First-principles data

With HSE06 on r2SCAN geometries, we obtain for a Ga atom (neighbours O at 1.83, 1.89, 2.01 and 2.16 Å; H at 1.58 Å; nearest metal In at 2.90 Å; 1.58 Å from the defect) at an O vacancy holding one H (charge +1; as H on metal; the missing O was bonded to 1 Ga and 3 Zn; nearest metals Ga at 1.7 Å, Zn at 1.9 Å, Zn at 2.5 Å, Zn at 2.6 Å and Zn at 3.2 Å) in amorphous oxide with a metal composition of In:Ga:Zn = 1:1:4 (remark: such values missed their lab check; a learned potential made the glass; includes a lasting rearrangement of the glass) a ⁷¹Ga C_Q of -21.2 MHz and an electric-field-gradient (EFG) asymmetry η of 0.87.